{"formula": "Hf0.5Zr0.5O2 (polar orthorhombic, Pca2_1) co-doped with Y on 12.5% and Ti on 6.25% of cation sites, with charge-compensating vacancies on 3.12% of the O sublattice", "case": "zero pressure, single Hf13Zr13Y4Ti2O62 SQS realization, lowest switching path found with all atoms free to move independently, 32 f.u.", "xc": "PBEsol", "remark": "not checked against measurements", "ferroelectric switching energy barrier [meV per formula unit]": 53.3}
{"formula": "WSi2", "sg": "I4/mmm", "case": "C11b phase, hydrostatic tensile loading", "xc": "r²SCAN", "triaxial stiffness 3B (3 times the bulk modulus of elasticity) [GPa]": 702}
{"formula": "non-crystalline In-Zn oxide of metal composition In:Zn = 5:1", "case": "In atom (bonded to 5 O at 1.99 to 2.28 Å), pristine structure from quench run 1", "xc": "LAK on r2SCAN geometries", "remark": "such values missed their lab check, which had only other elements; a learned potential made the glass; the sign means little, as η is near 1", "C_Q(¹¹⁵In) [MHz]": 286}
{"formula": "amorphous In-Ga-Zn-O (In:Ga:Zn = 4:2:3)", "case": "pristine structure from quench run 5", "xc": "r2SCAN ΔSCF", "remark": "such values missed their lab check; a learned potential made the glass", "mean O 1s − In 3d core-level binding energy difference minus that of crystalline In2O3 [eV]": 0.11, "Δ[EB(O 1s) − EB(Ga 2p)] (mean binding energies, relative to crystalline β-Ga2O3) [eV]": -0.31, "mean O 1s − Zn 2p core-level binding energy difference minus that of crystalline ZnO [eV]": -0.39}